DFT results

Pd3Pt2Fe4 [C2/m]
functional: r2SCAN
magnetic moment: 1.60 μ_B/atom

Ti2Ga [Cmcm], (001) surface, 9.1 Å film
functional: HSE06
remark: doubtful: it includes the strain energy of another functional's geometry
γ_surf: 2.07 J m⁻²

UAuSb2 [P4/nmm], neutral U vacancy, 32-atom cell, from the pure elements
functional: PET-OMat-S (machine-learned potential)
ΔE_f: 1.20 eV

AlV2N [R-3m]
functional: PBEsol
V/N: 11.6 A^3/atom